Simulation summary

K₂SrCdNiS₄ [Cm] / DFT-PBEsol / volume: 25.3 Å³/atom
barium hexafluorostannate [R3̄m] / vdW-DF2 / volume: 16.1 Å³/atom
InGaB₂Sb₄ [Amm2] / DFT-r2SCAN / volume: 24.6 Å³/atom
Ti₃Si₄C₇ [R3m], +2% biaxial strain in the (10-10) plane / DFT-HSE06 / volume: 11.7 Å³/atom